DFT results

compound & symmetry & expt. & functional & result \\
\hline
RbGdCl4 & P2/c & - & r2SCAN+rVV10 shifted to the HSE06 gap & index of refraction at 589 nm for light polarized 18° from the c-axis 1.62; refractive index nb at 589 nm 1.64; refractive index at 589 nm in a direction 27° from the a axis 1.66 \\
C13H11ClO3S & P-1 & - & r2SCAN+rVV10 shifted to the HSE06 gap & refractive index at 589 nm in a direction 49° from the a axis 1.63; index of refraction at 589 nm along a principal axis tilted 40° from b 1.86; index of refraction at 589 nm for light polarized 28° from the c-axis 1.93 \\
AuZrF₆ & P-1 & - & r2SCAN+rVV10 shifted to the HSE06 gap & refractive index at 589 nm in a direction 51° from the a axis 1.58; index of refraction at 589 nm along a principal axis tilted 37° from b 1.70; index of refraction at 589 nm for light polarized 26° from the c-axis 1.73 \\
ordered Ba₀.₅Ca₀.₅Te₂ & P4/nbm & - & r2SCAN+rVV10 shifted to the HSE06 gap & n⊥c (λ = 589 nm) 4.19; RI at 589 nm (along c) 2.88 \\
MgPtO₃ & Cmcm & - & r2SCAN shifted to the HSE06 gap & RI at 589 nm (along a) 2.62; refractive index nb at 589 nm 2.52; RI at 589 nm (along c) 2.43 \\
Ag₃TcCl₇ & Cm & - & r2SCAN+rVV10 shifted to the HSE06 gap & refractive index at 589 nm in a direction 15° from the a axis 2.47; index of refraction at 589 nm for light polarized 29° from the c-axis 2.59; refractive index nb at 589 nm 2.75 \\
SbAsTe₃ & C2/m & - & r2SCAN shifted to the HSE06 gap + spin-orbit coupling & refractive index nb at 589 nm 4.03; refractive index (589 nm, nearly ⊥ ab plane) 5.06; refractive index at 589 nm in a direction 3° from the a axis 5.67 \\
K₃Tl₅Br₈ & R-3m & - & r2SCAN+rVV10 shifted to the HSE06 gap & n⊥c (λ = 589 nm) 2.05; RI at 589 nm (along c) 2.06 \\
K2LiSbBr6 & R-3 & - & r2SCAN+rVV10 shifted to the HSE06 gap & n⊥c (λ = 589 nm) 2.16; RI at 589 nm (along c) 2.14 \\
Cs2Zn(SO4)2·6H2O & P21/c & refractive index 1.5048 (at 589 nm, middle principal value, 298 K) & r2SCAN shifted to the HSE06 gap & refractive index at 589 nm in a direction 32° from the a axis 1.53; refractive index nb at 589 nm 1.53; index of refraction at 589 nm for light polarized 15° from the c-axis 1.54 \\
C₁₀H₉BrN₄S & P-1 & - & r2SCAN+rVV10 shifted to the HSE06 gap & index of refraction at 589 nm along a principal axis tilted 50° from b 1.58; refractive index at 589 nm in a direction 31° from the a axis 2.01; index of refraction at 589 nm for light polarized 36° from the c-axis 2.32 \\
C₁₅H₁₄Cl₂ & P-1 & - & r2SCAN+rVV10 shifted to the HSE06 gap & index of refraction at 589 nm along a principal axis tilted 20° from b 1.63; refractive index at 589 nm in a direction 47° from the a axis 1.78; index of refraction at 589 nm for light polarized 32° from the c-axis 2.06 \\